Simulation summary

crystal; symmetry; system; theory; remark; result
tetragonal Ac2HfN2S2; I4/mmm; -; MN15-L; doubtful; hole mass (harmonic mean over directions) 0.386 m_e
tetragonal Pb3MgS4; P4/mmm; biaxial ε∥ = +2%, (001) plane; DFT (PBEsol); doubtful: the gap is so narrow that the bands may be inverted; hole mass (harmonic mean over directions) 0.105 m_e
trigonal MgNb2O6 (magnesium niobate); P-31m; with the lattice vectors of MgV2O6; HSE06 hybrid DFT; doubtful: two programs disagree under PBEsol; hole mass (harmonic mean over directions) 1.687 m_e
tetragonal K2PbF2I4; I4/mmm; -; DFT-LDA; -; hole mass (harmonic mean over directions) 0.807 m_e
monoclinic La4SnPbO10; P2/m; uniaxial strain ε = +3% along [010]; r²SCAN+rVV10; -; "hole mass (harmonic mean over directions) 1.876 m_e; energy relative to the unstrained cell 8.539 meV/atom; uniaxial stress, positive in tension 6.600 GPa"
rhombohedral CoIn2TiO6; R3; -; DFT (PBEsol); doubtful: the gap is so narrow that the bands may be inverted; hole mass (harmonic mean over directions) 4.529 m_e
rhombohedral AuAlSe2; R-3m; -; MS2; -; hole mass (harmonic mean over directions) 0.530 m_e
trigonal MgHgCdS3; P3m1; -; DFT (PBEsol); -; hole mass (harmonic mean over directions) 0.323 m_e